DFT results

We ran r²SCAN+U on orthorhombic dilithium iron tetrachloride (No. 74) and found that its nearest neighbours (Li–Cl) is 2.36 Å and its nearest neighbours (Fe–Cl) is 2.43 Å.
When monoclinic La<sub>2</sub>Ag<sub>3</sub>Al (No. 8) is calculated with DFT-r2SCAN, the nearest neighbours (Ag–Al) is 2.68 Å, the nearest neighbours (Ag–Ag) is 2.82 Å and the nearest neighbours (La–Ag) is 3.18 Å.
When orthorhombic SrLaScO<sub>4</sub> (No. 36) is calculated with DFT-r2SCAN, the nearest neighbours (Sc–O) is 2.05 Å, the nearest neighbours (La–O) is 2.32 Å and the nearest neighbours (Sr–O) is 2.38 Å.
We ran DFT-r2SCAN on tetragonal Ta<sub>4</sub>ZnSi (No. 124) and found that its nearest neighbours (Si–Si) is 2.52 Å, its nearest neighbours (Zn–Zn) is 2.52 Å and its nearest neighbours (Ta–Si) is 2.63 Å.
We ran r²SCAN+U+rVV10 on monoclinic Cs<sub>2</sub>CoBr<sub>2</sub>F<sub>2</sub> (No. 12) and found that its nearest neighbours (Co–F) is 1.91 Å, its nearest neighbours (Co–Br) is 2.75 Å and its nearest neighbours (Cs–F) is 2.86 Å.
We ran r²SCAN+rVV10 on BaAg2Sb2 (I4/mmm) and found that its nearest neighbours (Ag–Sb) is 2.83 Å and its nearest neighbours (Ba–Sb) is 3.69 Å.
We ran DFT-r2SCAN on tetragonal Ba<sub>2</sub>Au<sub>3</sub>Al<sub>4</sub>Sn (No. 115) and found that its nearest neighbours (Au–Al) is 2.62 Å, its nearest neighbours (Al–Sn) is 2.78 Å and its nearest neighbours (Ba–Al) is 3.50 Å.
We ran DFT-r2SCAN on trigonal Rb<sub>3</sub>EuV<sub>2</sub>O<sub>8</sub> (No. 164) and found that its nearest neighbours (V–O) is 1.65 Å, its nearest neighbours (Eu–O) is 2.31 Å and its nearest neighbours (Rb–O) is 2.72 Å.
When monoclinic Eu<sub>2</sub>Pd<sub>2</sub>In (No. 15) is calculated with DFT-r2SCAN, the nearest neighbours (Pd–Pd) is 2.72 Å, the nearest neighbours (Pd–In) is 2.75 Å and the nearest neighbours (Eu–Pd) is 3.11 Å.
When monoclinic CoGaSn (No. 12) is calculated with DFT-r2SCAN, the nearest neighbours (Co–Ga) is 2.48 Å and the nearest neighbours (Co–Sn) is 2.61 Å.
We ran r²SCAN+U+rVV10 on orthorhombic Tl<sub>2</sub>VBr<sub>5</sub> (No. 63) and found that its nearest neighbours (V–Br) is 2.51 Å and its nearest neighbours (Tl–Br) is 3.28 Å.
We ran r²SCAN+rVV10 on orthorhombic KMgAuSe<sub>2</sub> (No. 67) and found that its nearest neighbours (Au–Se) is 2.43 Å, its nearest neighbours (Mg–Se) is 2.61 Å and its nearest neighbours (K–Se) is 3.38 Å.
When monoclinic KNaAgF<sub>6</sub> (No. 5) is calculated with DFT-r2SCAN, the nearest neighbours (Ag–F) is 1.93 Å, the nearest neighbours (Na–F) is 2.23 Å and the nearest neighbours (K–F) is 2.61 Å.
When trigonal CsAgTiF<sub>6</sub> (No. 149) is calculated with DFT-r2SCAN, the nearest neighbours (Ti–F) is 1.88 Å, the nearest neighbours (Ag–F) is 2.45 Å and the nearest neighbours (Cs–F) is 3.01 Å.
We ran r²SCAN+U on monoclinic Rb<sub>2</sub>InNpBr<sub>6</sub> (No. 14) and found that its nearest neighbours (Np–Br) is 2.90 Å, its nearest neighbours (In–Br) is 3.23 Å and its nearest neighbours (Rb–Br) is 3.44 Å.
When trigonal CaInUCl<sub>6</sub> (No. 163) is calculated with r²SCAN+U, the nearest neighbours (Ca–Cl) is 2.74 Å, the nearest neighbours (U–Cl) is 2.78 Å and the nearest neighbours (In–Cl) is 3.21 Å.